{"formula": "ordered LiSe₀.₇₅S₀.₂₅", "sg": "P3m1, #156", "xc": "r²SCAN", "CBM effective mass [mₑ]": 0.35}
{"formula": "In₂HgTe₂Se₂", "sg": "P2, #3", "xc": "r²SCAN", "CBM effective mass [mₑ]": 0.11}